DFT results

r2SCAN ΔSCF on r2SCAN+rVV10 geometries predicts that a Si atom (in C3H9Si; bonded to 3 C, and to S of the surface) of the adsorbed product of the step S-H* + SiMe3(NMe2) → S-SiMe3* + HNMe2 on zinc-blende ZnS(110), with one H2S for each top Zn, a third of them split into SH and H (coverage 0.82 per nm²) (remark: not checked against measurements; the surface is metastable, as it has a lower form; the product may have lower forms) has a Si 2p3/2 core-level shift relative to Si bonded to N and 3 C in gas-phase SiMe3(NMe2) of 0.03 eV, an initial-state part of the Si 2p3/2 shift (relative to Si bonded to N and 3 C in gaseous SiMe3(NMe2)) of 1.34 eV and a final-state (screening) part of the Si 2p3/2 shift (relative to Si bonded to N and 3 C in gaseous SiMe3(NMe2)) of -1.31 eV. DD-PBE0 on HSE06 geometries gives Zr on Si's site next to interstitial O in α-quartz SiO2 [P3221] (charge +2, spin 1, about C1 symmetry, nucleus: O with 1 O at 1.22 Å and 1 Si at 1.91 Å, 1.22 Å from the atom with the most spin) an isotropic ¹⁷O HFCC of -56.0 MHz, an axial component of the ¹⁷O hyperfine tensor, (A∥ − A$_{iso}$)/2 of 34.3 MHz, a ¹⁷O nuclear quadrupole coupling e²Qq/h of -10.4 MHz and a N↑ − N↓ in the atom's Voronoi cell of 0.705 electrons. B3LYP-D4/C-PCM with no outer waters gives the [MoO$_{2}$F$_{2}$(OH)]⁻ anion in water (distorted trigonal bipyramidal, singlet) an internuclear distance between the most positively charged H and the O bonded to it of 0.971 Å, a zero-point vibrational energy of 60.0 kJ/mol and a coordination number of the Mo center of 5. r2SCAN gives a Ga atom (neighbours O at 1.80, 1.90, 1.92, 2.02 and 2.20 Å; H at 2.19 Å; nearest metal In at 2.99 Å; 2.19 Å from the defect) at interstitial H (charge 0; as H on metal; nearest metals Zn at 1.8 Å, Ga at 2.2 Å, In at 3.2 Å, In at 3.3 Å and Ga at 3.3 Å) in a-In–Ga–Zn–O with cation ratio In:Ga:Zn = 1:2:1 (remark: a learned potential made the glass; the structure isn't a minimum in HSE06; this method's Ga and In couplings were 30 to 70% too small in two measured radicals; the isotropic part lacks core polarization; this form is never the stable one in HSE06) an A$_{iso}$(⁶⁹Ga) of -107 MHz, a ⁶⁹Ga principal hyperfine coupling (smallest in magnitude) of -98.0 MHz, a ⁶⁹Ga hyperfine tensor eigenvalue of second-largest magnitude of -109 MHz and a principal ⁶⁹Ga hyperfine coupling constant of largest magnitude of -113 MHz. r2SCAN predicts that a PKA on the Mg sublattice of MgO [Fm$\bar{3}$m] (bonded to 6 O, 184-atom cell at 0 K, kicked about 3° off [211], 37° from pointing at a bonded neighbour, on a line that passes 1.1 Å from the O atom 3.5 Å ahead, one trajectory after a recoil of 56.3 eV) (remark: not checked against measurements) has an excess potential energy ΔE$_{pot}$ over the pristine lattice at the trajectory's highest-energy snapshot of 40.68 eV. LAK ΔSCF on r2SCAN geometries predicts that an O atom (of a hydroxyl; neighbours Zn at 1.96 Å (which has 4 O), Zn at 2.01 Å (5 O); H at 0.968 Å; 0.97 Å from the defect) at an O vacancy holding two H (charge +2; as one H on metal and a hydroxyl; the missing O was bonded to 1 In, 1 Ga and 1 Zn; nearest metals In at 2.0 Å, Ga at 2.0 Å, Zn at 2.5 Å, Zn at 2.9 Å and Ga at 2.9 Å) in amorphous InGaZnO$_{4}$ generated with a cooling rate of 3 K/ps (remark: a learned potential made the glass; without the cell's charged background, about 0.2 eV higher per unit of positive charge) has a core-electron binding energy shift ΔCEBE of O 1s from the O mean in the defect-free film of 1.25 eV. optB88-vdW//rev-vdW-DF2 predicts that the reaction AlH(dmap)* → AlH* + dmap* on Al-terminated θ-CuAl2(001) (dmap: 1-dimethylamino-2-propoxide) (remark: this method puts whole depositions too far uphill) has a Δ$_{r}$E for separately adsorbed species of 0.12 eV. HISS predicts that O vacancy near the amorphous SiO$_{2}$/amorphous InGaZnO$_{4}$ interface (3.3 Å into the amorphous InGaZnO4 from interface 1, at a site bonded to 1 Ga + 1 In + 2 Zn, Fermi level at the VBM of amorphous InGaZnO4, against O2 molecules) (remark: one site in one model; includes a wider rearrangement of the stack; not checked against measurements) has a formation energy (q = +1) of 0.75 eV and a formation energy (q = 0) of 3.91 eV. a mean-field microkinetic model on rev-vdW-DF2 (worse than guessing on published processes) gives thermal ALD of Ru on Ru(0001) from Ru(CH2CHCHCH2)(PhEt), then H2 (doses: 10 Pa for 2 s then 100 Pa for 10 s, with 5 s purges, PhEt: ethylbenzene) (remark: this model missed its lab check; the precursor already loosens a ligand as it lands; the model has no sink for the precursor's carbon, so any that stays limits growth; self-limited growth, with solid C favoured) a net Ru deposition per ALD cycle at 400 °C of 0.40 atoms/nm². r2SCAN gives a Zn atom (bonded to 4 O; 2.69 Å from the defect) at interstitial H (charge -1; as a hydroxyl; nearest metals In at 2.5 Å, Zn at 2.5 Å, In at 2.6 Å, In at 2.6 Å and Zn at 2.7 Å) in a-In–Ga–Zn–O with cation ratio In:Ga:Zn = 2:1:1 (remark: not checked against measurements; a learned potential made the glass; metals trap two of the electrons, and in HSE06 such forms are almost never as stable as charge +1; without the cell's charged background, about 0.2 eV higher per unit of positive charge; with the core hole its sign may differ) an initial-state Zn 1s core-level binding energy shift relative to the Zn average in the defect-free film of 0.56 eV and an initial-state chemical shift of the Zn 1s XPS binding energy from the same atom's defect-free value of 0.15 eV. ωB97M(2)//PBE0-D3(BJ) gives the gas-phase reaction Ti(OtBu)4 + H2O → Ti(OH)(OtBu)3 + tBuOH (remark: not checked against measurements) an enthalpy of reaction at 298 K of 21.9 kJ/mol. PBEsol + SOC + Landauer transport gives O segregated to the Σ3 (111)[1$\bar{1}$0] symmetric tilt GB in body-centred cubic W (interstitial, 1.44 solute atoms per nm²) (remark: the same calculation in r2SCAN missed its lab check on pure metals' clean boundaries; may not be converged) an impurity-induced excess boundary resistance (resistance × area) of -0.050 fΩ m², a resistance–area product (RA) of 1.39 fΩ m², an average reflection probability R of 52.3 % and a conductance per area from the Landauer formula of 0.3764 ×10¹⁵ S/m².